First-principles data

Within HSEsol, Ti2YS [R3m] is found to have a N(E) within ~0.2 eV of EF of 0.796 states/eV per atom and an average vF of 2.496 10⁵ m/s.